DFT results

We ran r2SCAN+rVV10 on the rhombohedral nitrogen trifluoride (11-20) surface (space group R3m) and found that its surface energy is 0.08 J/m2.
We ran DFT (r2SCAN) on the orthorhombic ordered Ge0.5Si0.5O2 (1 1 0) surface (space group Cmmm) and found that its surface energy is 1.29 J/m2.
We ran DFT (r2SCAN) on the monoclinic Tl3PbNbO5 (1 0 0) surface (space group Cm) and found that its surface energy is 0.32 J/m2.
We ran r2SCAN+rVV10 on the (01-11) surface of SrCd2As2 (space group P-3m1) and found that its surface energy is 0.59 J/m2.
We ran DFT (r2SCAN) on the cinnabar mercury telluride (10-10) surface and found that its surface energy is 0.13 J/m2.
When the rhombohedral B5CN4 (11-26) surface (space group R3m) is calculated with DFT (r2SCAN) (remark: perhaps lowered by a distortion), the surface energy is 2.85 J/m2.
When the (11-23) surface of RhB (space group P63/mmc) is calculated with DFT (r2SCAN), the surface energy is 2.15 J/m2.
We ran r2SCAN+rVV10 on the (100) surface of TiNbS4 (space group C2/m) and found that its surface energy is 0.20 J/m2.
We ran r2SCAN+rVV10 on the trigonal Ag2MgTe2 (10-11) surface (space group P-3m1) and found that its surface energy is 0.56 J/m2.
When the (100) surface of Bi4InS7 (space group Cm) is calculated with r2SCAN+rVV10, the surface energy is 0.33 J/m2.
We ran DFT (r2SCAN) on the tetragonal FeAl2N3 (1 1 6) surface (space group I-4m2) and found that its surface energy is 2.28 J/m2.
We ran r2SCAN+rVV10 on the (331) surface of Sc2Hg2O (space group Fd-3m) and found that its surface energy is 1.11 J/m2.
When the monoclinic Te4S (1 1 -1) surface (space group C2) is calculated with r2SCAN+rVV10 (remark: may be polar), the surface energy is 0.29 J/m2.
We ran DFT (r2SCAN) on the rhombohedral MgTi4O3 (01-15) surface (space group R-3m) and found that its surface energy is 1.91 J/m2.
We ran DFT (r2SCAN) on the tetragonal K2LiAgTeSe (1 0 0) surface (space group P4/nmm) and found that its surface energy is 0.35 J/m2.
We ran DFT (r2SCAN) on the orthorhombic VS3 (1 0 0) surface (space group Pnnm) and found that its surface energy is 0.51 J/m2.
When the tetragonal GaZr2NbO8 (1 0 3) surface (space group I-42m) is calculated with DFT (r2SCAN), the surface energy is 1.32 J/m2.
When the (10-10) surface of Sb2Se2S (space group P63mc) is calculated with r2SCAN+rVV10, the surface energy is 0.43 J/m2.
When the (110) surface of Mg2SnGeSb4 (space group I-4) is calculated with DFT (r2SCAN) (remark: may be polar), the surface energy is 0.64 J/m2.
We ran r2SCAN+rVV10 on the (021) surface of SOF2 (space group Pca21) and found that its surface energy is 0.18 J/m2.
We ran DFT (PBEsol) on the hexagonal Y4AsSe3 (10-11) surface (space group P63/mmc) and found that its surface energy is 0.94 J/m2.
We ran r2SCAN+rVV10 on the monoclinic Al3AsSe2S (1 0 1) surface (space group Cm) and found that its surface energy is 0.72 J/m2.
We ran DFT (r2SCAN) on the hexagonal YZrNbB6 (10-13) surface (space group P6mm) and found that its surface energy is 2.58 J/m2.
We ran r2SCAN+rVV10 on the double perovskite neodymium magnesium titanate (0 1 0) surface and found that its surface energy is 1.60 J/m2.
We ran r2SCAN+rVV10 on the (10-11) surface of NaSiN (space group R3m) (remark: may be polar) and found that its surface energy is 1.13 J/m2.
We ran r2SCAN+rVV10 on the monoclinic trifluoramine oxide (3 1 -2) surface (space group P21/c) and found that its surface energy is 0.11 J/m2.
When the tetragonal La2YGa3Al2O12 (0 0 1) surface (space group I41/acd) is calculated with DFT (r2SCAN) (remark: may be polar), the surface energy is 1.56 J/m2.
We ran DFT (r2SCAN) on the hexagonal Co2Be6B (0001) surface (space group P-62m) (remark: perhaps lowered by a distortion) and found that its surface energy is 1.80 J/m2.
When the trigonal Ni2Be2P (10-11) surface (space group P-3m1) (non-spin-polarized) is calculated with DFT (r2SCAN), the surface energy is 0.83 J/m2.
When the rhombohedral tungsten diboride (01-12) surface (space group R-3m) is calculated with DFT (r2SCAN), the surface energy is 2.86 J/m2.
We ran DFT (r2SCAN) on the tetragonal TaMo3 (1 1 0) surface (space group P4/nmm) and found that its surface energy is 3.07 J/m2.
We ran r2SCAN+rVV10 on the orthorhombic AsSF (1 0 2) surface (space group P212121) and found that its surface energy is 0.21 J/m2.